[r2SCAN] AlAs [F-43m, No. 216], (111)[1-10] shear loading, all other σ_ij = 0: distance between the Al-As neighbours that the load stretches most (at 17.5% shear strain) = 2.482 Å, distance between the Al-As neighbours that the load stretches most (at 21% shear strain) = 2.492 Å, distance between the Al-As neighbours that the load stretches most (at 24.5% shear strain) = 2.502 Å, distance between the Al-As neighbours that the load stretches most (at 28% shear strain) = 2.514 Å, distance between the Al-As neighbours that the load stretches most (at 31.5% shear strain) = 2.527 Å, distance between the Al-As neighbours that the load stretches most (at 35% shear strain) = 2.539 Å